Formula; Space group; System; Functional; Remark; Substitution energy E_sub [eV]
Sr5Bi3; P63/mcm; La substituting for Sr (14-fold site), 1 in 20; DFT-HSE06; doubtful: a missing or small moment may come from starting with too little spin, or none; 0.21
AlSiP; P3m1; Hg substituting for Al (next to 3 P and 1 Si), 1 in 18; DFT-PBEsol; -; 1.92
AlB₆N₇; C2; In dopant on a B site (In_B) (site 3 of 3), 1 in 24; DFT-r2SCAN; -; 7.23
Sn₆Ge₅Si; P3m1; Al dopant on a Ge site (Al_Ge) (site 2 of 5), 1 in 15; DFT-HSE06; -; -0.34